Compound & Case & Theory & Remark & Result \\
\hline
ScF3(100) surface at a six-coordinate site & ligand transfer F* + Hacac → acac* + HF, which hands acac to a top Sc atom (originally bonded to 6 F), 1.62 nm² supercell & r2SCAN+rVV10 & - & zero-point correction to the adsorption energy before reaction 0.03 eV; zero-point correction to the reaction energy (from the separated reactants to the separated products) -0.09 eV \\
amorphous In-Zn oxide (In:Zn = 2:1) & O atom (bonded to 3 In; 3.97 Å from the defect) at an O vacancy holding one H (charge +1; as H on metal; the missing O was bonded to 3 In; nearest metals In at 1.7 Å, In at 2.0 Å, In at 3.3 Å, Zn at 3.5 Å and In at 3.6 Å) & r2SCAN meta-GGA & not checked against measurements; a learned potential made the glass; includes a lasting rearrangement of the glass; without the cell's charged background, about 0.2 eV higher per unit of positive charge; with the core hole its sign may differ & initial-state O 1s binding-energy shift (relative to its element's mean in the defect-free film) -0.34 eV; initial-state O 1s binding-energy shift (relative to the same atom without the defect) -0.16 eV \\
OH-terminated β-Ga2O3(010) with 5.8 terminal OH/nm² plus 5.8 bridging OH/nm² & reaction O-H* + Ga(NEt2)3 → O-Ga(NEt2)2* + HNEt2 (first ligand exchange), 1.37 nm² supercell & HSE06-D3(BJ)//r2SCAN+rVV10 & r2SCAN+rVV10 missed its lab check on barriers & activation barrier (from the adsorbed state) 0.18 eV; transition-state energy (relative to the separated reactants) -1.61 eV; reverse barrier (from the adsorbed products) 0.03 eV \\
zinc blende carborundum & substitutional Fe impurity at the C site, net charge +3, 3 unpaired e⁻, Fe relaxes off-site to a V-Fe_i-like complex, 1E20 defects/cc, no scattering by free electrons or holes & PBEsol (partly with r2SCAN force constants) + T-matrix and Boltzmann transport & the same calculation in r2SCAN missed its lab check on dopants that give free carriers; leaves out scattering by the defect's spin or reorientation; may not be converged in the phonon mesh; from a small supercell, whose images affect the defect strongly & lattice thermal conductivity at 300 K (with only the defect's mass change) 258 W/(m K) \\